{"compound": "interstitial K atom in amorphous hydrogenated silicon nitride, a-SiN:H, containing 20 at.% H", "system": "midgap Fermi level", "method": "HSE06 on r2SCAN geometries", "remark": "not checked against measurements; the glass is a bond-switching model; the guest binds to a flaw of the glass in some cells", "equilibrium charge state [e]": 1}
{"compound": "NH3-assisted hydrolysis of the Si–C bond in Si(OH)3-CH3 (a low-k organosilicate cluster model) in aqueous solution", "system": "3 extra explicit H2O, [etchant] = 1 M, associative pathway", "method": "DLPNO-CCSD(T)/CBS//B3LYP-D4 plus ωB97M-V/SMD solvation", "remark": "this method missed its lab check; the change with temperature is unreliable", "common logarithm of the transition-state theory (TST) rate per bond per second in 1 molar etchant at 80 °C": -14.0}
{"compound": "a-InGaZnO4", "system": "O atom (bonded to 2 In, 1 Ga and 1 Zn; 3.81 Å from the defect) at interstitial H (charge -1; as H on metal; nearest metals Zn at 1.6 Å, Zn at 1.7 Å, In at 3.2 Å, In at 3.2 Å and Ga at 3.3 Å)", "method": "LAK on r2SCAN geometries", "remark": "such values missed their lab check; a learned potential made the glass; usually not the lowest form at this charge", "C_Q (e²qQ/h) of ¹⁷O [MHz]": 2.33}
{"compound": "aqueous cleavage of the Si-O bond of Si(OH)-O at a corner of the cube Si8O12, whose other corners bear H (a cluster model of SiO2) by OH⁻", "system": "3 extra explicit H2O, [etchant] = 1 M, associative pathway", "method": "PBE0-D3(BJ)/SMD//B3LYP-D4", "remark": "this method missed its lab check; the change with temperature is unreliable", "common logarithm of the transition-state theory (TST) rate per bond per second in 1 molar etchant at 80 °C": 1.8}
{"compound": "MnP-type NiSi", "space_group": "Pnma", "system": "interstitial H, in the lowest form on its migration path", "method": "DFT-PBEsol", "remark": "not checked against measurements", "Ω_rel [Å^3]": 3.1}
{"compound": "the gas-phase ligand exchange Pt(CH3)2(cod) + AlCl3 → Pt(CH3)(cod)Cl + Al(CH3)Cl2", "system": "cod: 1,5-cyclooctadiene", "method": "ωB97M-V//ωB97X-D3(BJ)", "remark": "not checked against measurements; the saddle lies below the separated products; part of the path wasn't followed, so the barrier may be higher", "singlet TS enthalpy at 298 K with respect to the isolated reactants [kJ mol⁻¹]": -67.0}
{"compound": "elementary step SiCl4* + * → SiCl3* + Cl* on Mo5Si3(110) with Si termination", "method": "optB88-vdW//rev-vdW-DF2", "remark": "not checked against measurements", "ΔE of reaction with adsorbates at infinite separation [eV]": -1.54}
{"compound": "pristine surface of amorphous Al2O3", "system": "Cl atom (bonded to Al of the surface; one of 2 alike) of reacted SiCl4 (split into Cl2Si (on O) and 2 × Cl (on Al)), adsorbate coverage of 0.90 per nm²", "method": "r2SCAN on r2SCAN+rVV10 geometries", "remark": "one small patch, and a learned potential made the glass; other products may be lower", "atoms-in-molecules (AIM) charge on Cl in the ground state [e]": -0.81, "Bader atomic charge q(Cl) in the core-hole final state, hole charge counted [e]": 0.01, "increase in the adsorbate's Bader electron population with the core hole (an overestimate of the charge transfer)": 0.14, "CLS_max − CLS_min for Cl 2p3/2 over like atoms (initial state) [eV]": 0.18}